Calculated properties

| Crystal | Symmetry | Case | Method | Remark | Result |
|---|---|---|---|---|---|
| Na2PRbS4 | I-42m, tetragonal | - | LDA | - | effective mass of electrons 0.64 m_e |
| AgAlS4Zn2 | I-42m, tetragonal | - | DD-r2SCANH | - | computed band gap 3.6 eV |
| Na6OTe2 | P-3m1, trigonal | - | r²SCAN | - | calculated density 3.250 g cm⁻³; avg. NN distance r_NN 2.488 angstrom; a-axis lattice constant 6.813 angstrom; cell length c 5.200 angstrom; Na-site bond distance averaged over the first neighbor shell 2.270 angstrom |
| CaN2Sn | I-42d, tetragonal | - | GGA-PBEsol | - | lowest ω_opt(Γ) (< 0 if imaginary) 153.8 cm⁻¹ |
| AlIn2Ir2 | C2/m, monoclinic | - | HSE06 | - | volume per atom 18 Å³/atom |
| MnNb2Zr | Immm, orthorhombic | - | r2SCAN+rVV10 | - | density of states N(E) averaged over approximately E_F ± 0.2 eV 0.723 states/eV per atom; mean Fermi velocity ⟨v_F⟩ 4.293 10⁵ m/s |
| CrSnO2 | P63/mmc | +1.5% biaxial strain in the (11-20) plane, other dimensions held | r2SCAN+rVV10 | - | density of states N(E) averaged over approximately E_F ± 0.2 eV 0.102 states/eV per atom; spin polarization around the Fermi energy 5.27 %; maximum local spin moment 2.637 μB; E_strain 6.372 meV atom⁻¹; mean in-plane stress (negative in compression) 5.100 GPa |
| ordered Rb0.5K0.5AgSe | P4mm, tetragonal | - | TM | - | effective mass of electrons 0.15 m_e |
| Al5NP4 | R3m, rhombohedral | - | GGA-PBEsol | - | computed lowest direct bandgap 0.556 eV |
| Ba2O5Sc2 | C2/m, monoclinic | - | r²SCAN | without LO-TO splitting | top zone-centre optical mode 614 cm⁻¹ |
| MgZnIn4O8 | F-43m | -1.5% uniaxial strain along [111] | optPBE-vdW | - | computed band gap 1.7 eV |
| Ag2CdGeSe2Te2 | C2 | - | HSE06 | - | computed lowest direct bandgap 0.733 eV |
| Nb3Mo3AgAl | R3 | - | GGA-PBEsol | doubtful | ρ(300 K) 142 μΩ-cm |
| CPbSi4 | Imm2, orthorhombic | uniaxially strained by -1.2% along [010] | HSE06 | without LO-TO splitting | top zone-centre optical mode 663 cm⁻¹ |
| Al2GaN3 | Imm2, orthorhombic | uniaxially strained by -0.75% along [001] | GGA-PBEsol | - | volume per atom 11 Å³/atom |
| Cu4Sb10Sn | R3m, rhombohedral | - | GGA-PBEsol | - | lowest ω_opt(Γ) (< 0 if imaginary) 20.98 cm⁻¹ |